Computed values

We ran r2SCAN on CaEu(CO<sub>3</sub>)<sub>2</sub> (P2<sub>1</sub>/m, No. 11) (remark: the magnetic order is undecided) and found that its net magnetization is 0.70 μB/atom.